DFT results

gaseous TeI2⁻, doublet, anion of: tellurium diiodide by ωB97X-D3(BJ) -> Hirshfeld charge of the tellurium atom -0.16 e, charge on each iodine atom by Hirshfeld partitioning -0.42 e, Te Hirshfeld spin population 0.69, Hirshfeld spin population ρ_spin of each I 0.15
gaseous Te(SiMe3)Cl⁻, doublet, anion of: chloro(trimethylsilyl)tellurium by ωB97X-D3(BJ) -> Hirshfeld charge of the tellurium atom -0.27 e, Hirshfeld charge on the trimethylsilyl ligand -0.21 e, Hirshfeld charge of the chlorine atom -0.52 e, Te Hirshfeld spin population 0.70, Hirshfeld spin population on the trimethylsilyl ligand 0.06, Cl Hirshfeld spin population 0.25
gaseous TeH(SiMe3)⁻, doublet, anion of: hydrido(trimethylsilyl)tellurium by ωB97X-D3(BJ) (remark: the ion is at best metastable) -> Hirshfeld charge of the tellurium atom -0.51 e, Hirshfeld partial charge on the terminal hydrogen bound to the central tellurium -0.18 e, Hirshfeld charge on the trimethylsilyl ligand -0.31 e, Te Hirshfeld spin population 0.41, spin population (Hirshfeld) of the terminal hydrogen attached to the central tellurium 0.49, Hirshfeld spin population on the trimethylsilyl ligand 0.10
gaseous TeH(NHMe)⁻, doublet, in loosely held pieces, anion of: hydrido(methylamido)tellurium by ωB97X-D3(BJ) -> Hirshfeld charge of the tellurium atom -0.77 e, Te Hirshfeld spin population 0.00
gaseous TeHPh⁻, doublet, anion of: hydrido(phenyl)tellurium by ωB97X-D3(BJ) (remark: the ion is at best metastable) -> Hirshfeld charge of the tellurium atom -0.45 e, Hirshfeld partial charge on the terminal hydrogen bound to the central tellurium -0.05 e, Hirshfeld charge on the phenyl ligand -0.50 e, Te Hirshfeld spin population 0.58, spin population (Hirshfeld) of the terminal hydrogen attached to the central tellurium 0.04, Hirshfeld spin population on the phenyl ligand 0.38
gaseous TeF4⁺, doublet, cation of: tellurium tetrafluoride by ωB97X-D3(BJ) -> Hirshfeld charge of the tellurium atom 1.21 e, minimum Hirshfeld atomic charge q(F) -0.06 e, highest Hirshfeld charge on any F atom -0.05 e, Te Hirshfeld spin population 0.37, lowest Hirshfeld spin population on a single F atom 0.04, maximum Hirshfeld net spin (α − β) at any one fluorine centre 0.28
gaseous TeO(OH)2, name: dihydroxooxotellurium by ωB97X-D3(BJ) -> Hirshfeld charge of the tellurium atom 0.74 e, Hirshfeld partial charge on the terminal oxygen bound to the central tellurium -0.46 e, charge on each hydroxyl ligand (Hirshfeld) -0.14 e
gaseous TeMe⁻, singlet, anion of: methyltellurium by ωB97X-D3(BJ) -> Hirshfeld charge of the tellurium atom -0.76 e, Hirshfeld charge of the methyl ligand -0.24 e
gaseous TeHMe, name: hydrido(methyl)tellurium by ωB97X-D3(BJ) -> Hirshfeld charge of the tellurium atom 0.02 e, Hirshfeld partial charge on the terminal hydrogen bound to the central tellurium 0.00 e, Hirshfeld charge of the methyl ligand -0.02 e
gaseous TeH(SiH3)⁺, doublet, cation of: hydrido(silyl)tellurium by ωB97X-D3(BJ) -> Hirshfeld charge of the tellurium atom 0.58 e, Hirshfeld partial charge on the terminal hydrogen bound to the central tellurium 0.08 e, Hirshfeld (stockholder) charge q on the silyl ligand 0.34 e, Te Hirshfeld spin population 0.93, spin population (Hirshfeld) of the terminal hydrogen attached to the central tellurium 0.01, spin population on the SiH3 fragment from Hirshfeld analysis 0.06
gaseous Te(vinyl)Cl, name: chloro(vinyl)tellurium by ωB97X-D3(BJ) -> Hirshfeld charge of the tellurium atom 0.21 e, Hirshfeld charge on the vinyl group -0.08 e, Hirshfeld charge of the chlorine atom -0.13 e
gaseous TeO2⁻, doublet, anion of: tellurium dioxide by ωB97X-D3(BJ) -> Hirshfeld charge of the tellurium atom 0.13 e, charge on each oxygen atom by Hirshfeld partitioning -0.56 e, Te Hirshfeld spin population 0.58, Hirshfeld spin population ρ_spin of each O 0.21
gaseous TeMe(SMe)⁺, doublet, cation of: (methanethiolato)(methyl)tellurium by ωB97X-D3(BJ) -> Hirshfeld charge of the tellurium atom 0.56 e, Hirshfeld charge of the methyl ligand 0.14 e, Hirshfeld charge on the methanethiolato ligand 0.30 e, Te Hirshfeld spin population 0.64, Hirshfeld spin population on the methyl ligand 0.03, Hirshfeld spin population on the methanethiolato ligand 0.33
gaseous TeH(SMe), name: hydrido(methanethiolato)tellurium by ωB97X-D3(BJ) -> Hirshfeld charge of the tellurium atom 0.06 e, Hirshfeld partial charge on the terminal hydrogen bound to the central tellurium 0.00 e, Hirshfeld charge on the methanethiolato ligand -0.06 e
gaseous TeO2F2⁺, doublet, cation of: difluorodioxotellurium by ωB97X-D3(BJ) -> Hirshfeld charge of the tellurium atom 1.22 e, minimum Hirshfeld atomic charge q(O) -0.17 e, highest Hirshfeld charge on any O atom 0.05 e, charge on each fluorine atom by Hirshfeld partitioning -0.05 e, Te Hirshfeld spin population 0.04, lowest Hirshfeld spin population on a single O atom 0.01
gaseous Te(SiMe3)⁻, singlet, anion of: (trimethylsilyl)tellurium by ωB97X-D3(BJ) -> Hirshfeld charge of the tellurium atom -0.68 e, Hirshfeld charge on the trimethylsilyl ligand -0.33 e